DFT results

[HSE06] Ti3Co2Cu (P4/mmm): E_form = -0.03 eV/atom
[PBEsol] TiTaCo2Al4 (Pmm2): E_form = -0.33 eV/atom
[RPA@r2SCAN] MoB-type WB: E_form = -0.37 eV/atom; vs experimental value: formation enthalpy = -71.1 kJ/mol (tetragonal, 298 K)
[PBEsol] Ba1 O8 V2 Zr1 (P-3m1, No. 164): E_form = -2.85 eV/atom